DFT results

| Formula | Symmetry | System | Functional | Result |
|---|---|---|---|---|
| Mo7Tc | Im-3m | - | r2SCAN | ΔE_f 0.02 eV/atom |
| AlCoFe2 | Pmmm | - | r2SCAN | largest local moment 2.86 Bohr magnetons; μ_0M_s 1.55 T; absolute DOS spin polarization at E_F 45 %; energy change from FM to the most stable non-FM ordering 71 meV per magnetic atom |
| Nb2Te9 | P-1 | temperature: 300, bands: hse06, carriers: holes, doping: 19 | strained cells' levels (r2SCAN, without spin-orbit coupling) | DP constant for holes 0.4 eV |
| N2OZr6 | Pnnm | (112) facet | r2SCAN | work function 3.37 eV |
| gamma-magnesium hydride | Pbcn | - | DD-r2SCANH | difference between the lowest direct and fundamental band gaps (E_dir − E_g) in DD-r2SCANH 0.12 eV |
| AlCdCuS3 | Cm | - | a model fitted to full electron-phonon transport (PBEsol, on bands fitted to HSE06's) | maximum n-type power factor 5.8 μW/(cm K²) |
| SmNi2Ge2 | I4/mmm | - | r2SCAN | ρ 8.40 g/cm³; energy relative to the most stable decomposition products -46 meV atom⁻¹; electronic DOS g(E_F) 0.64 per eV per atom |
| AgGaSnS4 | I-4 | (101) surface | r2SCAN+rVV10 | γ_surf 0.59 J/m^2 |
| Be2Co3Lu | P6/mmm | (0001) facet | r2SCAN | γ_surf 2.42 J/m^2 |
| Ba3P4Sn2 | P2_1/c | (11-1) facet | r2SCAN+rVV10 | γ_surf 0.65 J/m^2 |
| BrSbSr2 | R-3m | - | r2SCAN+rVV10 | net spin moment 0.00 μB/atom |
| Cu8Si | I4/mmm | (100) facet | r2SCAN+rVV10 | work function 4.79 eV |